With TASK, we obtain for Na6OTe2 (space group #164) a conduction-band effective mass of 0.33 m_e.